First-principles data

MgCdCu2 [I4/mmm, no. 139], fixed MgAgCu2 cell by GGA-PBEsol -> density of states N(E) averaged over approximately EF ± 0.2 eV 0.294 states/eV per atom, mean magnitude of the group velocity on the Fermi surface 10.59 10⁵ m/s, direction-averaged ωp 8.189 eV, basal-plane Drude plasma energy ħω_p 8.180 eV, bare c-axis plasma frequency ωp,c 8.207 eV, ρ × λ (directional average) 8.414 10⁻¹⁶ Ω m²
hexagonal InFeO3, pressure: 3 GPa by HSE (remark: not the ground state) -> lowest q = 0 optical phonon frequency ν_opt (minus sign if imaginary) 80.99 1/cm
ZnSbO2I [P21/m, no. 11] by GGA-PBEsol -> lowest q = 0 optical phonon frequency ν_opt (minus sign if imaginary) 44.50 1/cm
O1-nickel dioxide, +0.8% [1-100] uniaxial strain by HSE06+D3 (remark: doubtful: two programs disagree under rVV10) -> computed bandgap energy 2.6 eV
titanium(III) fluoride [Pm-3m, no. 221] by MS1 -> magnetic moment 0.2 μB/atom
TiReS3Se [P3m1, no. 156] by HSE06+D3(BJ) -> atomic volume 18 Å^3/atom
AgBSnO4 [I-4, no. 82] by MACE-MPA-0 (machine-learned potential) -> Voigt–Reuss–Hill shear modulus 19.24 GPa, aggregate Young's modulus Y (VRH) 53.48 GPa, elastic stiffness c11 124.9 GPa, elastic stiffness c12 72.35 GPa, elastic stiffness c13 69.75 GPa, elastic stiffness c33 80.73 GPa
Al2WO6 [P-31m, no. 162], (0001)-plane biaxial strain: -1.2% by GGA-PBEsol (remark: without LO-TO splitting) -> maximum zone-center phonon frequency (no LO-TO splitting) 875 1/cm